Calculated properties

compound, symmetry, system, theory, result
NbSe₂, "P6₃/mmc, No. 194", -, DFT-LDA, density of states within about 0.2 eV of the Fermi energy 0.835 states/eV per atom
VZrGe₂, "Cmmm, No. 65", pressure: 5 GPa, DFT (PBE), density of states within about 0.2 eV of the Fermi energy 0.654 states/eV per atom; Fermi-surface average of vF 3.251 10⁵ m/s
Ru₃Ir, "Pmm2, No. 25", +4.5% isotropic strain within the (001) plane, revTPSS, density of states within about 0.2 eV of the Fermi energy 0.982 states/eV per atom
VPtSe₄, "P3̄m1, No. 164", using the SnPtSe₄ cell parameters, optB88-vdW, density of states within about 0.2 eV of the Fermi energy 0.623 states/eV per atom; spin polarization ratio near the Fermi energy 79.85 %; largest atomic spin magnetic moment 1.588 μ_B
IrCu, P-6m2, -, DFT (PBE), density of states within about 0.2 eV of the Fermi energy 1.247 states/eV per atom; Fermi-surface average of vF 2.968 10⁵ m/s
VPt₂S₃Se₃, "P3m1, No. 156", -, rev-vdW-DF2, density of states within about 0.2 eV of the Fermi energy 0.290 states/eV per atom; spin polarization ratio near the Fermi energy 71.65 %; largest atomic spin magnetic moment 1.268 μ_B
CsCl-type NiAl, -, pressure: 4 GPa, PBE+D2, density of states within about 0.2 eV of the Fermi energy 0.402 states/eV per atom; Fermi-surface average of vF 7.492 10⁵ m/s
TiW, Cmmm, +2.4% uniaxial strain along [001], PBEsol+SOC, density of states within about 0.2 eV of the Fermi energy 1.444 states/eV per atom; Fermi-surface average of vF 3.743 10⁵ m/s
VS, P-6m2, -, DFT (r2SCAN), density of states within about 0.2 eV of the Fermi energy 0.731 states/eV per atom; Fermi-surface average of vF 3.545 10⁵ m/s
Ti₂CN, "P4/mmm, No. 123", pressure: 6 GPa, DFT (PBE), density of states within about 0.2 eV of the Fermi energy 0.302 states/eV per atom; Fermi-surface average of vF 6.183 10⁵ m/s
delta′-NbN, "P6₃/mmc, No. 194", -, TPSS, density of states within about 0.2 eV of the Fermi energy 0.276 states/eV per atom; Fermi-surface average of vF 4.466 10⁵ m/s
TiWS₂Se₂, -, 2D form, rSCAN, density of states within about 0.2 eV of the Fermi energy 0.537 states/eV per atom